crystal	symmetry	system	functional	remark	result	experiment
Hg2GeO4	Fddd	sheet, 2 layers	DFT (LDA)	-	cleaving energy 0.85 J m-2	-
ordered Ga$_{0.5}$Al$_{0.5}$Sb	Cm, No. 8	-	PW91	-	average DOS within approximately ±0.2 eV of the Fermi level 0.418 states/eV per atom	-
Ba$_2$NbO$_6$Zr	P4/mmm, No. 123	neutral Li$_{i}$, 30-atom supercell, elemental reference states	MACE-MPA-0 (machine-learned potential)	-	E$_f$ 1.77 eV	-
CdSiNSb	P3m1	(11-20) surface, 5.9 Å film	DFT (LDA)	-	computed energy band gap 0.85 eV	-
C$_5$Ge$_3$Pb$_2$Si$_4$Sn$_2$	Pm, No. 6	-	DFT-r2SCAN	-	heat of formation 0.56 eV atom⁻¹	-
IrAl3	P63/mmc	(11-20) surface, 6.4 Å film	DFT (LDA)	-	average DOS within approximately ±0.2 eV of the Fermi level 0.336 states/eV per atom	-
C$_6$SiSn$_5$	P31m, No. 157	N$_{C}$ (site 3 of 3), 1 in every 18 substituted	DFT-r2SCAN	-	energy of substitution 0.03 eV	-
MoSe$_4$Ta	C2/m, No. 12	free-standing 2D crystal, thickness of 3 layers	DFT (LDA)	-	average DOS within approximately ±0.2 eV of the Fermi level 0.590 states/eV per atom	-
Hf3TiC2N2	R3m	-	PET-OMAD-S (machine-learned potential)	-	heat of formation -1.52 eV atom⁻¹	-
ordered Hf$_{0.5}$Ti$_{0.5}$CuGe	I4mm, No. 107	-	PET-OMat-S (machine-learned potential)	-	minimum optical phonon frequency ω$_{min}$ at the Γ point (imaginary modes negative) 94.27 1/cm	-
corundum-type In2O3	R-3c	Mo substituting for In, 1 in 16	r²SCAN+rVV10	-	energy of substitution 0.75 eV	-
Sb$_2$Se$_2$Te	-	neutral V$_{Se}$ (3-fold site) in a sheet, biaxial strain ε$_∥$ = +1.5%, cell size 35 atoms, pure-element references	PET-MAD-S 1.6 (machine-learned potential)	-	E$_f$ 1.22 eV	-
(100)-oriented AsNbSi surface	P4/nmm, No. 129	8.7-Å-thick slab	DFT-PBEsol	-	surface energy σ 2.10 J m-2	-
ordered W$_{0.5}$Mo$_{0.5}$Se$_{1.5}$Te$_{0.25}$S$_{0.25}$	P3m1, No. 156	-	PBE+D3(BJ)	-	V/N 20.0 Å3/atom	-
Al$_4$InN$_6$Sc	C2/m, No. 12	-	DFT-r2SCAN	-	density 5.063 g/cm3; average nearest-neighbor distance ⟨d$_{NN}$⟩ 2.034 Å; a-axis lattice constant 9.471 Å; b-axis lattice constant 4.325 Å; unit cell dimension c 5.929 Å; conventional-cell β 108.2 °	-
ilmenite-type magnesium metastannate	R$\bar{3}$, No. 148	-	DFT-PBE	-	density 5.422 g/cm3; average nearest-neighbor distance ⟨d$_{NN}$⟩ 2.064 Å; a-axis lattice constant 5.328 Å; unit cell dimension c 14.28 Å; average distance d$_{avg}$ from Mg to the 3 nearest atoms 2.079 Å	a = 5.234 Å (rhombohedral)
Janus PtSSe	-	free-standing 2D crystal, thickness of 3 layers	MS2	doubtful	E$_{vac}$ − E$_{CBM}$ 5.69 eV	-
Pb6Zn2Se3Te5	Amm2	-	SevenNet-0 (machine-learned potential)	-	V/N 31.6 Å3/atom	-
(100)-oriented ordered PdGe$_{0.5}$Si$_{0.5}$ surface	P2$_1$, No. 4	9.8-Å-thick slab	DFT-PBEsol	-	surface energy σ 0.82 J m-2	-
(110)-oriented c-boron nitride surface	-	6.4-Å-thick slab	DFT-PBEsol	-	E$_{vac}$ − E$_{CBM}$ 4.46 eV	BN (cubic, F-43m): electron affinity = -0.3 eV
ordered Al$_{0.5}$Ga$_{0.5}$F$_3$	R$\bar{3}$, No. 148	-	DFT-PBE	-	V/N 12.1 Å3/atom	-
Ge3SSeTe	Cm	Sb substituting for Se, 1 in 4	r²SCAN+rVV10	-	computed width of the largest electronic gap close to E$_F$ 0.429 eV; computed energy of the lowest unoccupied state relative to the highest occupied state 0.000 eV	-
Ga$_2$InP$_3$	P6$_3$mc, No. 186	neutral V$_{P}$ (next to 1 Ga and 3 In), periodic cell with 36 atoms	DFT-r2SCAN	-	total magnetic moment per cell 1 μB; maximum site-projected spin moment 0.153 μB	-
ordered W$_{0.5}$Mo$_{0.5}$Te$_2$	-	free-standing 2D crystal, +0.8% in-plane biaxial strain	DFT (LDA)	-	ionization energy 5.16 eV	-
(10$\bar{1}$0)-oriented HfN$_3$Zr$_2$ surface	P$\bar{3}$m1, No. 164	8.3-Å-thick slab	DFT-PBEsol	-	average DOS within approximately ±0.2 eV of the Fermi level 0.504 states/eV per atom	-
(111)-oriented CaF2-type platinum dialuminide surface	-	13.6-Å-thick slab	SevenNet-l3i5 (machine-learned potential)	-	surface energy σ 1.01 J m-2	-
(010)-oriented Ge$_2$MoSi$_4$W$_2$ surface	C2/m, No. 12	6.9-Å-thick slab	DFT-PBEsol	-	computed energy band gap 0.00 eV	-
Sr2CoH6	Fm-3m	-	SevenNet-l3i5 (machine-learned potential)	-	V/N 11.6 Å3/atom	-
ordered MgSn$_{0.5}$Si$_{0.5}$N$_2$	I$\bar{4}$, No. 82	Al$_{Sn}$, 1 in every 4 substituted	SevenNet-0 (machine-learned potential)	-	energy of substitution -1.91 eV	-
(110)-oriented FH$_3$Na$_4$ surface	P4/mmm, No. 123	11.8-Å-thick slab	DFT-PBEsol	-	ionization energy 4.27 eV	-
TiAl (titanium aluminide)	P$\bar{6}$m2, No. 187	-	DFT-r2SCAN	-	average DOS within approximately ±0.2 eV of the Fermi level 1.130 states/eV per atom; ⟨v$_F$⟩ 3.186 10⁵ m/s	-
ordered LiTa$_{0.5}$Nb$_{0.5}$O$_3$	R3, No. 146	Zr$_{Nb}$, 1 in every 4 substituted	RPBE	-	computed width of the largest electronic gap close to E$_F$ 3.995 eV; computed energy of the lowest unoccupied state relative to the highest occupied state 0.000 eV	-